DFT results

crystal & system & functional & remark & thermodynamic charge transition level ε(-2/-3) referenced to the GaAs valence band maximum [eV] & trap level (-2/-3) below E$_{C}$ of GaAs [eV] & -2/-3 trap level above the valence band edge of amorphous Al$_{2}$O$_{3}$ [eV] & E$_{CBM}$(a-Al$_{2}$O$_{3}$) − ε(-2/-3) [eV] \\
\hline
an As vacancy near the interface of Al2O3 on Ga-terminated GaAs(001) & 7.6 Å into the GaAs from interface 1, the upper cation-terminated (001) face of GaAs against Al2O3, at a site bonded to 4 Ga & DFT-HSE06 & one site in one model; a metastable level; the defect moves or rebonds away from this site; not converged with the cell's size; this method missed its lab check & 0.70 & 0.55 & 3.42 & 2.01 \\